Simulation summary

r2SCAN, quasi-harmonic to first order gives Ba3Nb16O23 in Cmmm a r2SCAN-calculated average linear thermal expansivity at room temperature of 6.8 10⁻⁶/K, a r2SCAN average linear TEC in the range 300–1000 K of 7.8 10⁻⁶/K, an average Grüneisen parameter at room temperature (r2SCAN) of 1.46 and a thermal pressure coefficient αK_T at room temperature calculated with r²SCAN of 3.79 MPa/K.

ensemble Monte Carlo (on r2SCAN's valleys corrected by HSE06) gives Mg2CdTe3 in Cc a (v_peak − v_d(2E_peak))/v_peak for electrons of 36 %, a peak electron drift velocity of 1.43 10⁷ cm/s, an electric field to reach 90% of the maximum electron drift velocity of 29 kV/cm, a Monte Carlo electron mobility along the field of 540 cm² V⁻¹ s⁻¹, an electric field at peak electron drift velocity of 37 kV/cm and an average carrier energy for electrons under a 100 kV/cm applied field of 0.628 eV.

DD-RSH-CAM with spin-orbit coupling predicts that RbSn3As3 in Pnma has a calculated VBM–CBM gap of 1.2 eV.

r2SCAN's bands fitted to HSE06's (with spin-orbit coupling) gives MgZnSi2As4 in I-4 a bandgap of the input band structure (HSE06 with SOC) of 1.76 eV.